DFT results

SevenNet-0 (machine-learned potential) gives tetragonal Bi1 Ge2 Hf1 O8 (I-4m2, no. 119) a Hill-averaged shear modulus G_H of 59.24 GPa, an isotropic Young's modulus in the Voigt–Reuss–Hill (VRH) scheme of 157.4 GPa, an elastic stiffness c11 of 251.1 GPa, an elastic stiffness c12 of 60.45 GPa, an elastic stiffness c13 of 113.3 GPa and an elastic stiffness c33 of 333.9 GPa.
DFT-HSE06 predicts that the (110) surface of YScPd2 (Fm-3m) (9.5 Å film) has an E_vac − E_F of 3.19 eV.
DFT (LDA) predicts that a two-dimensional (2D) nanosheet of Ag1 F12 P2 has an E_vac − E_F of 9.96 eV.
DFT-PBEsol gives a (11-20)-oriented surface of trigonal As2 Cu2 U1 (P-3m1, no. 164) (film 6.0 angstroms in thickness) an average nearest-neighbor distance of 2.445 Å, a vertical distance between the film's topmost and bottommost nuclei of 4.237 Å and a shortest interatomic contact of 2.320 Å.
HSEsol gives cobalt-site gold (Au_Co) (site 2 of 2) in orthorhombic Co2Si (1/16 substitution) a mean density of states in a window of roughly ±0.4 eV centred on E_F of 0.260 states/eV per atom, a DOS spin polarization near E_F of -5.26 %, a net spin magnetisation per cell of 14.5 μ_B and a maximum site-projected spin moment of 1.583 μ_B.
HSE12s gives a (100)-oriented surface of tetragonal Al2 Nb3 (P4/mbm, no. 127) (film 17.4 angstroms in thickness) a mean density of states in a window of roughly ±0.2 eV centred on E_F of 0.478 states/eV per atom.
DFT-r2SCAN gives oxygen-site phosphorus (P_O) in tetragonal Ba1 Lu2 O4 (I41/amd, no. 141) (1/16 substitution) a net spin magnetisation per cell of 1 μ_B.
DFT-HSE06 gives neutral phosphorus on the aluminum site (P_Al) (site 3 of 6) in monoclinic Al3 As2 P1 (Pm, no. 6) (48 atoms per supercell) a calculated largest E_g near the Fermi energy of 1.097 eV and a calculated energy separation between the highest filled and lowest empty states of 0.559 eV.
DFT-PBEsol gives trigonal Ga1 Ge1 O3 (P-31m, no. 162) an orientationally averaged effective hole mass (harmonic average) of 0.822 m₀.
HSE03 predicts that orthorhombic Co1 Pt5 (Cmmm, no. 65) has a calculated band-gap energy of 0.00 eV.
optB88-vdW predicts that SrMn2F6 (P-31m) has a m_e* of 0.53 m₀.
DFT-r2SCAN predicts that a (100)-oriented surface of tetragonal Cu2 Mn1 S4 Si1 (I-42m, no. 121) (film 5.3 angstroms in thickness) has an electron affinity of 3.69 eV.
HSE03 gives Al7PAs6 (R3m) a calculated largest E_g near the Fermi energy of 1.900 eV and a calculated energy separation between the highest filled and lowest empty states of 1.900 eV.
r2SCAN+D3(BJ) predicts that monoclinic Hf1 Se4 Te1 (C2/m, no. 12) has a lattice parameter a of 13.99 Å, a lattice parameter b of 3.835 Å, a cell length c of 6.790 Å, a density ρ of 6.455 g/cc, an average nearest-neighbor distance of 2.701 Å and an angle β between the conventional lattice vectors a and c of 118.5 deg.
r2SCAN+D3(BJ) gives monoclinic I6 Lu1 Sb1 (C2, no. 5) a heat of formation of -1.24 eV per atom.
PET-MAD-S 1.6 (machine-learned potential) gives tetragonal Br5 Fr4 Tl1 (I4, no. 79) a V/N of 47.4 Å³/atom.
DFT-PBEsol predicts that germanium-site gallium (Ga_Ge) in hexagonal Co1 Cr1 Ge1 (P63/mmc, no. 194) (1/12 substitution) has a lattice parameter a of 4.051 Å, a cell length c of 4.990 Å, an avg. dopant–NN distance (11 neighbors) of 2.544 Å and a lattice volume change on a per-atom basis of -0.035 %.
DFT-r2SCAN predicts that Pb5S2SeTe2 (Imm2) has a calculated band-gap energy of 0.66 eV.
Stillinger-Weber (force field) gives monoclinic Cd2 Hg2 S1 Se7 Zn4 (Pm, no. 6) a Hill-averaged shear modulus G_H of 27.67 GPa, an isotropic Young's modulus in the Voigt–Reuss–Hill (VRH) scheme of 72.28 GPa, a highest phonon frequency at q = 0 for the cell used in the calculation of 414.3 cm^-1, an E_mix (ref. CdHgZn2S4 and CdHgZn2Se4, both R3m) of 1.910 meV per atom, a VRH Poisson's ratio of 0.306 and a v_L (polycrystal) of 4.012 km/s.
DFT-HSE06 predicts that a neutral S vacancy in TlYbS2 (R-3m) (28-atom cell, from the pure elements) (remark: doubtful: it includes the strain energy of another functional's geometry) has a formation energy E_f of -0.02 eV.
DFT-PBEsol gives Pt substituting for Ni (site 3 of 3) in PdNi5 (P-3m1) (5% Pt) a lattice parameter a of 2.545 Å, a cell length c of 12.26 Å, an avg. dopant–NN distance (12 neighbors) of 2.575 Å and a lattice volume change on a per-atom basis of 1.913 %.
DFT-HSE06 predicts that zinc-site mercury (Hg_Zn) (next to 4 Ta and 8 Zn) in tetragonal Cu1 Ta1 Zn2 (P4mm, no. 99) (1/16 substitution) has a mean density of states in a window of roughly ±0.4 eV centred on E_F of 0.322 states/eV per atom.
SCAN+rVV10 gives a neutral Sn interstitial in HfSn3S6Se2 (P3m1) (36-atom cell) (remark: doubtful: the moment doesn't fit the electron count, so bands are partly filled on this k-mesh) a calculated largest E_g near the Fermi energy of 0.398 eV and a calculated energy separation between the highest filled and lowest empty states of 0.000 eV.
r2SCAN+SOC gives zinc-site copper (Cu_Zn) (site 2 of 3) in orthorhombic Mg2 Te7 Zn5 (Imm2, no. 44) (1/10 substitution) (remark: doubtful: it includes the strain energy of another functional's geometry) a substitution energy E_sub of 1.34 eV.